First-principles data

crystal  system  functional  smallest-magnitude principal value of the ¹⁴N hyperfine tensor [MHz]  principal component of A(¹⁴N) with the second-largest magnitude [MHz]  principal ¹⁴N hyperfine coupling constant of largest magnitude [MHz]  core contribution to A_iso(¹⁴N) [MHz]
aluminum nitride  Sb dopant on a N site, charge +2, spin 1, about Cs symmetry, nucleus: N with 4 Al at 1.87 to 1.90 Å, 3.04 Å from the atom with the most spin  HSE  2.87  2.94  8.23  -1.68